Calculated properties

Task: estimate the ωB97M-V/C-PCM//B3LYP-D4 result for the aqueous-phase peracetic acid oxidation of the Si-Ge bond in a SiF3-Ge(GeH3)3 cluster representing SiGe (3 additional explicit water molecules, 1 M etchant, stepwise oxidation) (remark: this method missed its lab check).
Answer: Gibbs free energy change from the separated reactants to the product complex at 25 °C -429.7 kJ mol⁻¹

Task: estimate the r²SCAN+rVV10 result for the reaction F(g) → F(surface) on initially unpassivated silver (111) surface with fluorine adsorbed to an areal density of 27.8 atoms/nm² (surface unit cell of 0.86 nm²) (remark: this method missed its lab check; a rebuilt layer, which a real surface needn't reach).
Answer: integral reaction energy at this coverage, averaged from zero coverage -3.39 eV

Task: estimate the PBE0-D3(BJ)//ωB97X-D3(BJ) result for the gas-phase dissociation WCl5(OSiMe3) → WCl4(OSiMe3) + Cl (remark: not checked against measurements).
Answer: BDE at 0 K 2.27 eV

Task: estimate the rev-vdW-DF2 result for the band of the antisymmetric deformation of CH3 bonded to N (4 modes per cell) at the reacting site after the step SiMe3(NMe2) → SiMe3* + NMe2* on bare Cu(110) surface (1.1 nm² supercell) (remark: such values missed their lab check in r2SCAN+rVV10; the product may have lower forms).
Answer: intensity-weighted average harmonic wavenumber 1443 cm-1